Computed values

At the r2SCAN meta-GGA level, the (100) surface of Sr3As2 (Immm) (6.8 Å film) shows a surface formation energy of 0.8 J/m².
At the r2SCAN meta-GGA level, the (001) surface of Ca2AgGaN (P21/m) (14.7 Å film) shows a mean NN distance of 2.329 Å, a slab thickness d between the centres of the outermost atoms of 12.41 Å and a shortest interatomic distance of 1.923 Å.
At the DFT (PBEsol) level, a thin film exposing the (0001) face of Ti₄In₃ (~12 Å slab cut parallel to {0001} of the hexagonal parent structure, with Zn occupying the outermost In sites) shows a mean NN distance of 2.756 Å, a thickness between the outermost atoms of 9.217 Å and a shortest interatomic distance between a substituted site and the remainder of the film of 2.706 Å.
At the MS-PBEl level, InAl₄Te₇ (Pmn2₁, orthorhombic) shows a calculated maximum gap around the Fermi energy of 1.704 eV and a calculated energy separation between the highest filled and lowest empty states of 0.000 eV.
At the HSE06 hybrid DFT level, a thin film exposing the (110) face of La₈PtAu₂ (approximately 10 Å thick, indexed in the ordered unit cell, with Lu on the outermost La sites) shows a calculated electronic band gap of 0.0 eV.
At the DFT (PBEsol) level, a (112̄0) slab of In₂S₃ (R3̄c, rhombohedral) (d_slab = 9.9 Å) shows a surface formation energy of 0.6 J/m².
At the DFT (PBEsol) level, AuAg₄In (Cmmm, orthorhombic) shows an average DOS within approximately ±0.2 eV of the Fermi level of 0.287 states/eV per atom.
According to r²SCAN+D4, a neutral vacancy on the bismuth sublattice (site 2 of 2) in CsRbMg₂Bi₂ (P4mm, tetragonal) (simulation box of 48 atoms) (remark: doubtful: the moment doesn't fit the electron count, so bands are partly filled on this k-mesh) has a M_tot per cell of 0.500 μB and a largest single-site spin moment (m_max) of 0.029 μB.
At the MACE-MPA-0 (machine-learned potential) level, MgZn₂Cd₃SeSTe₄ (Cm, monoclinic) shows a formation energy of -0.6 eV/atom.
According to r2SCAN meta-GGA, a potassium dopant on a strontium site in Sr₂Ca₃LaTe₆ (C2/m, monoclinic) (1 out of 6) has a substitution energy of 0.7 eV.
At the r²SCAN+D3(BJ)-ATM level, Ba₆PdAg₅ (Cmmm, orthorhombic) shows an average DOS within approximately ±0.4 eV of the Fermi level of 0.755 states/eV per atom.
According to HSE06 hybrid DFT, a (010) slab of Hf₃TiIn (Cmcm, orthorhombic) (d_slab = 11.3 Å) has an average DOS within approximately ±0.2 eV of the Fermi level of 0.709 states/eV per atom.
At the HSE06+D3(BJ) level, a two-dimensional crystal of YbOBr (P4/nmm, tetragonal) (3 layers thick) (remark: 4f levels left out) shows an ionisation energy of 8.0 eV.
At the r2SCAN meta-GGA level, a neutral antimony-on-scandium antisite (12-fold site) in Sc₆WSb₂ (P31m, trigonal) (27-atom supercell, referenced to the pure elements) shows a defect formation energy of 0.7 eV.
According to HSE06 hybrid DFT, the (010) surface of SiSn (Pnnm) (12.7 Å film, hydrogen-capped) has an electron affinity χ of 3.3 eV.
At the DFT (PBEsol) level, a (110) slab of HfFeRhAl (F4̄3m, cubic) (d_slab = 4.3 Å) shows a magnetic moment of 0.3 Bohr magnetons per atom.
At the DFT (PBEsol) level, a neutral vacancy on the silver sublattice (site 1 of 3) in AuAg₅Zn₆ (P1̄, triclinic) (simulation box of 24 atoms) (remark: doubtful: the k-mesh, or the interpolation on it, may be too coarse) shows an average DOS within approximately ±0.4 eV of the Fermi level of 0.265 states/eV per atom.
At the r2SCAN meta-GGA level, a neutral vacancy on the cesium sublattice in CsBiSTe (R3m, rhombohedral) (simulation box of 28 atoms) shows an average displacement of first-nearest-neighbor atoms away from the defect site of 0.049 Å and a largest host-atom relaxation distance of 0.135 Å.
At the r2SCAN meta-GGA level, V₄AlSe₈ (F4̄3m, cubic) shows an average DOS within approximately ±0.4 eV of the Fermi level of 0.393 states/eV per atom, a spin polarization near the Fermi level of 17.83 % and a largest single-site spin moment (m_max) of 1.358 μB.
According to SCAN+rVV10, a neutral Nb-on-Co antisite (next to 4 Co, 2 Cr and 6 Nb) in NbCrCo (Amm2) (36-atom cell) has an average DOS within approximately ±0.4 eV of the Fermi level of 1.133 states/eV per atom.
According to r2SCAN meta-GGA, an oxygen dopant on a nitrogen site (next to 6 Ta) in Ta₂VN₃ (P6̄m2, hexagonal) (1 out of 12) has a substitution energy of -0.9 eV.
According to r2SCAN meta-GGA, a (100) slab of CuTa₂O₆ (P1̄, triclinic) (d_slab = 14.6 Å) (remark: not the ground state) has a surface formation energy of 0.9 J/m².
According to DFT (PBEsol), a carbon dopant on an oxygen site in Cu₆InO₈ (Fm3̄m, cubic) (3.12% C substitution) has an average DOS within approximately ±0.4 eV of the Fermi level of 0.427 states/eV per atom.
According to DFT-LDA, a thin film exposing the (101̄0) face of Ca₂MgIn₆ (approximately 11 Å thick, indexed in the ordered unit cell, with Ga on the outermost In sites) has an average DOS within approximately ±0.2 eV of the Fermi level of 0.406 states/eV per atom.